Crystal  Symmetry  Case  Theory  Remark  Result  experiment
monoclinic Sc₂GeSiO₇  No. 8  -  LDA  -  CBM effective mass 2.18 m_e  -
tetragonal In₄AlP₅  No. 82  -  PBE  -  cell length a 9.264 Å; c lattice constant 5.864 Å; crystal density 4.231 g/cm3; mean nearest-neighbour distance 2.480 Å  -
trigonal WAlN₂  No. 156  -1.5% isotropic strain within the (0001) plane  PBE  -  average volume per atom 11 Å^3/atom  -
trigonal AuIn  No. 156  -  r2SCAN  -  density of states within about 0.2 eV of the Fermi energy 0.396 states/eV per atom  -
hexagonal titanium dioxide  No. 180  +1% isotropic strain within the (101̄0) plane  PBE  doubtful  CBM effective mass 1.19 m_e  unstrained TiO2 (anatase, I41/amd): electron mass = 1 m_e (single crystal)
orthorhombic AuPdAl₄  No. 66  -  PET-OMat-S (machine-learned potential)  without LO-TO splitting  highest phonon wavenumber at q = 0 (without LO–TO splitting) 294 cm⁻¹  -
trigonal Cd₆S₅Te  No. 156  -  LAK  doubtful: it includes the strain energy of another functional's geometry  heat of formation -0.8 eV atom⁻¹  -
monoclinic Mg₂CdSn₅O₈  No. 6  under 6 GPa  HSEsol  -  calculated band gap 0.2 eV  -